First-principles data

Q: What does DFT-r2SCAN give for orthorhombic barium zinc chloride BaZnCl<sub>4</sub> (No. 52)?
A: The net magnetic moment μ is 0.0 μB/atom.

Q: What does r²SCAN+rVV10 give for BaB4N4Te (P21/m)?
A: The net magnetic moment μ is 0.0 μB/atom.

Q: What does DFT-r2SCAN give for cubic intermetallic LaPd<sub>2</sub>Tl (No. 225)?
A: The net magnetic moment μ is 0.0 μB/atom.

Task: estimate the DFT-r2SCAN result for Gd5Pd2Bi (I4/mcm).
Answer: net magnetic moment μ 5.0 μB/atom